Relaxed structures from a DFT study of an adlayer of dmap on Ni/Si-terminated NiSi(010) (axes b < a < c)

They can include metastable forms and reference structures, such as a clean host or a free molecule. Learned potentials proposed many of the starting structures, and made any amorphous part.

A slab (C35H84N7Ni60O7Si60), relaxed in rev-vdW-DF2 with the first 48 atoms held:
253
Lattice="15.2252 0 0 -4.7476 11.3801 0 0 0 27.5" pbc="T T F"
Ni 6.304 1.151 6
Ni 13.917 1.151 6
Ni 0.941 2.584 6
Ni 8.554 2.584 6
Si 3.21 2.788 6
Si 10.822 2.788 6
Si -1.292 3.429 6
Si 6.32 3.429 6
Ni 2.184 4.944 6
Ni 9.797 4.944 6
Ni 4.434 6.378 6
Ni 12.046 6.378 6
Si -0.91 6.582 6
Si 6.702 6.582 6
Si 2.2 7.222 6
Si 9.813 7.222 6
Ni -1.936 8.738 6
Ni 5.677 8.738 6
Ni 0.314 10.171 6
Ni 7.926 10.171 6
Si 2.582 10.375 6
Si 10.195 10.375 6
Si -1.92 11.015 6
Si 5.693 11.015 6
Si 4.785 0.365 7.682
Si 12.397 0.365 7.682
Si 0.283 1.005 7.682
Si 7.895 1.005 7.682
Ni 2.552 1.209 7.682
Ni 10.164 1.209 7.682
Ni 4.801 2.643 7.682
Ni 12.414 2.643 7.682
Si 0.665 4.158 7.682
Si 8.277 4.158 7.682
Si 3.775 4.798 7.682
Si 11.388 4.798 7.682
Ni -1.569 5.003 7.682
Ni 6.044 5.003 7.682
Ni 0.681 6.436 7.682
Ni 8.294 6.436 7.682
Si 4.157 7.952 7.682
Si 11.77 7.952 7.682
Si -0.345 8.592 7.682
Si 7.268 8.592 7.682
Ni 1.924 8.796 7.682
Ni 9.537 8.796 7.682
Ni -3.439 10.229 7.682
Ni 4.174 10.229 7.682
Si 9.845 7.097 9.248
Si 3.163 2.788 9.322
Si 6.356 3.4 9.329
Si 6.661 6.607 9.308
Si 10.143 10.463 9.262
Si -1.876 10.996 9.311
Ni 6.349 1.118 9.39
Ni 13.863 1.187 9.369
Ni 0.902 2.602 9.376
Ni 8.599 2.557 9.376
Si 10.882 2.711 9.443
Si -1.372 3.458 9.416
Ni 9.819 4.863 9.376
Ni 2.158 4.963 9.365
Ni 12.074 6.304 9.363
Ni 4.401 6.41 9.396
Si -0.894 6.54 9.387
Si 2.162 7.24 9.377
Ni -1.92 8.712 9.354
Ni 5.624 8.779 9.378
Ni 0.352 10.139 9.356
Ni 7.858 10.212 9.363
Si 2.643 10.343 9.417
Si 5.62 11.069 9.439
Ni 9.511 8.785 10.671
Si 4.726 0.381 10.927
Si 0.336 0.921 10.925
Ni 4.787 2.644 10.945
Si 3.861 4.721 10.918
Si 11.672 7.992 10.857
Si 7.271 8.518 10.922
Ni -3.442 10.247 10.891
Ni 2.616 1.166 11.03
Si 0.613 4.231 11.004
Si 8.244 4.202 10.979
Ni 6.095 5.021 10.959
Ni 8.258 6.472 10.973
Si -0.337 8.54 11.039
Si 12.377 0.382 11.076
Si 7.978 0.999 11.062
Si 11.406 4.742 11.089
Si 4.113 8.037 11.072
Ni 1.912 8.79 11.098
Ni -1.566 4.99 11.209
Ni 0.638 6.467 11.155
Ni 10.233 1.198 11.294
Ni 12.379 2.655 11.291
Ni 4.174 10.292 11.282
Ni 1.06 2.513 12.283
Ni 6.209 1.178 12.371
Ni 2.273 4.803 12.396
Ni 9.71 5.063 12.449
Ni 4.474 6.307 12.384
Ni 11.899 6.475 12.429
Ni -2.089 8.74 12.383
Ni 8.008 9.994 12.396
Ni 14.02 0.937 12.487
Ni 8.443 2.639 12.513
Si 9.816 7.405 12.532
Ni 5.741 8.647 12.509
Ni 0.067 10.208 12.469
Si 10.226 10.164 12.54
Si -1.041 3.221 12.62
Si 6.332 3.426 12.569
Si 2.315 7.043 12.629
Si 2.306 10.471 12.646
Si 6.735 6.578 12.731
Si -2.076 10.992 12.72
Si 3.291 2.767 12.761
Si -1.105 6.7 12.774
Si 10.632 2.988 12.899
Si 5.943 10.895 12.876
O 1.934 0.049 14.185
O 1.872 7.538 14.166
O 7.276 6.185 14.305
O 3.688 2.328 14.374
O -0.63 6.597 14.385
O 10.704 0.122 14.471
O 11.08 2.971 14.54
H 12.624 4.743 14.481
H 4.19 9.232 14.486
H 1.132 2.916 14.626
N -0.882 3.532 14.608
H 0.9 4.69 14.59
H 14.584 1.431 14.726
H 3.222 4.875 14.748
N 2.404 10.269 14.656
H 8.67 0.384 14.773
H 6.971 0.986 14.77
H 9.254 5.163 14.788
H 0.592 9.176 14.783
H 0.437 10.982 14.846
H 12.888 2.034 14.92
H 5.372 5.717 14.913
H 5.658 8.095 14.924
H -1.57 9.246 14.914
H 8.455 10.833 14.877
H 5.33 3.382 15.036
C 0.522 3.748 15.009
C 7.651 0.206 15.137
H 3.646 7.121 15.107
C 13.94 2.213 15.164
C -1.77 4.588 15.181
H 10.95 5.455 15.214
C 2.765 7.778 15.226
C 3.317 9.203 15.159
C 1.019 10.109 15.168
H 8.855 8.297 15.254
H 6.273 9.65 15.294
C 4.317 3.113 15.405
C 6.285 6.151 15.364
C 10.038 4.939 15.53
C -1.112 5.903 15.517
H 10.178 9.444 15.518
C -2.299 11.2 15.501
H 3.402 0.36 15.591
C 6.418 10.689 15.576
H 9.336 2.88 15.674
C 10.293 3.442 15.66
C 3.495 4.365 15.687
H -2.936 7.068 15.742
C 5.998 7.55 15.816
C -2.086 9.728 15.759
C 7.918 10.84 15.843
H -3.046 9.213 15.891
C 9.365 8.892 16.032
H 1.288 1.485 16.123
H 0.567 3.767 16.112
H 13.051 4.185 16.114
H 7.634 0.194 16.231
H 2.582 4.082 16.227
H -0.233 5.721 16.162
H 6.897 8.037 16.208
H 3.646 9.479 16.168
H 12.854 0.429 16.332
H 14.086 2.232 16.259
H 7.767 4.92 16.288
H 4.038 5.069 16.329
H 1.044 10.101 16.269
H -4.294 11.318 16.32
C -2.089 6.723 16.352
C 1.426 0.452 16.463
H 7.164 2.614 16.52
H 6.129 4.36 16.541
C 6.753 5.254 16.537
H 9.735 5.377 16.491
H 1.866 6.344 16.567
C 2.092 7.419 16.552
H 5.217 7.594 16.588
H 11.751 2.285 16.742
H 1.151 7.966 16.7
H -1.473 9.585 16.661
N 8.414 9.762 16.71
C 4.394 2.363 16.759
H -1.575 7.59 16.774
H 9.818 8.195 16.753
H 4.615 10.712 16.841
H 3.454 1.814 16.878
C 5.667 10.997 16.861
N 5.487 1.435 17.048
C 11.061 3.109 16.965
H 10.439 0.686 17.1
H -2.476 6.119 17.188
H 11.676 3.989 17.267
C 6.717 2.131 17.4
H 2.764 7.636 17.398
H 4.377 3.147 17.554
H 8.625 6.651 17.729
H 6.133 10.431 17.681
H 7.459 1.422 17.796
H 4.2 0.012 17.913
N 1.849 0.521 17.863
H 8.671 4.07 17.92
N 6.752 5.734 17.914
H 1.621 2.61 18.007
C 8.833 10.22 18.021
H 9.566 11.051 17.986
N 10.264 2.692 18.119
H -3.043 9.8 18.088
C 5.117 0.56 18.155
H 6.548 2.904 18.182
C 7.713 6.73 18.335
H 7.346 7.773 18.251
H 4.848 4.981 18.369
H 1.188 11.23 18.353
H 4.937 6.767 18.46
C 1.371 1.696 18.567
C 9.425 3.757 18.646
C 5.505 5.822 18.632
H 9.286 9.388 18.58
H 7.967 10.577 18.602
H 0.27 1.687 18.745
C -3.025 10.71 18.696
H 11.777 1.39 18.795
H 10.023 4.652 18.942
H 4.931 1.128 19.099
C 11.159 2.219 19.167
H -3.947 10.721 19.31
H 7.987 6.557 19.393
H -2.17 10.641 19.393
H 1.865 1.762 19.55
H 11.842 3.023 19.531
H 8.892 3.395 19.538
H 5.703 5.766 19.717
H 10.57 1.859 20.023
